DFT results

According to r2SCAN, the (110) face of ScZrP2 in No. 123 (thickness t = 7.9 Å) has a γ_surf of 0.80 J/m2.

According to LDA, the (100) surface of Mo3Al8 in C2/m (4.5 Å film) (remark: doubtful: it includes the strain energy of another functional's geometry) has a γ_surf of 2.26 J/m2.

At the PBEsol level, the (001) face of Ba2TaO4 in No. 139 (thickness t = 19.9 Å) shows a γ_surf of 0.48 J/m2.

According to r2SCAN, the (100) face of CdHgZnS3 in No. 4 (thickness t = 12.0 Å) has a γ_surf of 0.34 J/m2.

According to HISS+SOC, the (101) face of Sr2La4Sn3O2 in No. 139 (thickness t = 4.8 Å) (remark: doubtful: it includes the strain energy of another functional's geometry) has a γ_surf of 0.69 J/m2.

According to r2SCAN, the (001) face of IrCo in No. 141 (thickness t = 7.4 Å) (remark: doubtful: it includes the strain energy of another functional's geometry) has a γ_surf of 2.78 J/m2.

According to PBEsol, the (010) face of Sc2Zr2O7 in No. 12 (thickness t = 4.4 Å) has a γ_surf of 1.13 J/m2.

At the EAM (force field) level, the (110) face of TaPt in No. 63 (thickness t = 10.8 Å) shows a γ_surf of 2.10 J/m2.